Computed values

When Na3Ag3HgCl8 (R-3m) is calculated with DFT-r2SCAN, the mean Bader basin volume (Na) is 9.2 Å³, the mean Bader basin volume (Ag) is 19.7 Å³, the mean Bader basin volume (Hg) is 19.4 Å³ and the mean Bader basin volume (Cl) is 29.8 Å³.
We ran DFT-r2SCAN on ordered Au3Ga0.5Al0.5 (I4/mmm, No. 139) and found that its electrons per atom (filled shells, Au 5d) is 9.7, its band centre from the Fermi level (filled shells, Au 5d) is -4.70 eV, its electrons per atom (filled shells, Ga 4s) is 1.4, its band centre from the Fermi level (filled shells, Ga 4s) is -6.20 eV, its electrons per atom (filled shells, Ga 4p) is 2.3 and its band centre from the Fermi level (filled shells, Ga 4p) is -4.42 eV.
When CaYAu5Ga2 (P4/mmm, No. 123) is calculated with DFT-r2SCAN, the width of hyperbolic range is 0.00 eV and the mean interband ε2 from 800 to 2500 nm is 41.
When Ba3CrS5 (P6_3/mcm, No. 193) is calculated with r2SCAN+rVV10, the spin polarisation of current is -3 %.
We ran DFT-r2SCAN on MoCrNiRu (Pmmm, No. 47) and found that its bulk modulus is 236 GPa.
We ran DFT-r2SCAN on Cu3FeS8 (R-3) and found that its plasma frequency is 3.34 eV, its rms Fermi velocity is 4.26 ×10⁵ m/s, its resistivity times mean free path is 19.8 ×10⁻¹⁶ Ω m², its lowest plasma frequency is 3.24 eV, its highest plasma frequency is 3.39 eV and its resistivity times mean free path along best axis is 19.4 ×10⁻¹⁶ Ω m².
When Cs2LaPuO6 (Fm-3m, No. 225) is calculated with DFT-r2SCAN, the formation energy is -2.7 eV/atom.
When V2RuC (R-3m, No. 166) is calculated with DFT-r2SCAN, the permittivity at 633 nm (ε1) is -3.7 and the permittivity at 633 nm (ε2) is 28.